Computed values

BaIr4In6, (001) film, about 10 Å thick (on the ordered crystal's own axes), with Ga for the outermost In by mBEEF => theoretical band gap 0.0 eV
AlNi4, film with its surfaces parallel to the (001) planes, about 7 Å thick, with Mo for the outermost Al by r²SCAN => theoretical band gap 0.0 eV